Simulation summary

According to r2SCAN, Pb substituting for In (site 5 of 7) in In7P6Sb [Cm] (1 in 21) has a calculated gap between the highest occupied and lowest unoccupied levels of 0.000 eV.
At the PBEsol level, Mg$_{3}$ZnHgSTe$_{4}$ [Cm, #8] shows a calculated E$_{gap}$ of 0.21 eV.
At the r2SCAN level, MnPt$_{4}$Ni$_{5}$ [P4/m, #83] shows a lattice parameter a of 5.974 Å, a unit-cell parameter c of 3.626 Å, a mass density of 14.49 g/cm3, an average nearest-neighbor distance ⟨d$_{NN}$⟩ of 2.593 Å and a minimum distance between any two atoms of 2.586 Å.
At the r²SCAN+SOC level, the (001) surface of ScAgSe2 [P212121] (13.1 Å film) shows a calculated E$_{gap}$ of 1.10 eV.
According to r²SCAN+D4, the ordered Mg$_{0.2}$Cd$_{0.8}$O (110) surface [I4/mmm, #139] (4.6 Å thick) has an ionization potential of 4.75 eV.
At the HSE06 level, Zn$_{3}$HgSe$_{2}$Te$_{2}$ [Amm2, #38] shows a V/N of 27.5 Å³/atom.
At the PET-OMat-S (machine-learned potential) level, the (100) surface of CaMg2Cu4 [I4/mmm] (16.4 Å film) shows a surface formation energy of 1.11 J/m^2.
According to WC, YSc$_{3}$Sb$_{4}$ [Cmmm, #65] has a mean density of states in a window of roughly ±0.4 eV centred on E$_{F}$ of 0.197 states/eV per atom.
At the r2SCAN level, neutral B at an interstitial site in Au$_{5}$Ag [Amm2, #38] (supercell size: 36 atoms) shows a largest displacement magnitude among host-lattice atoms of 0.140 Å.
At the optB88-vdW level, the Rh$_{5}$Pt$_{3}$ (110) surface [P4/mmm, #123] (5.7 Å thick) shows a workfunction of 5.54 eV.
At the r2SCAN level, a neutral Zr vacancy (14-fold site) in Zr6CoSn2 [P-62m] (27-atom cell) shows an average outward breathing displacement of the defect's nearest neighbours of -0.048 Å and a largest displacement magnitude among host-lattice atoms of 0.173 Å.
At the r2SCAN level, TlCu$_{3}$Se$_{2}$ [C2/m, #12] shows a formation energy per atom of -0.24 eV per atom.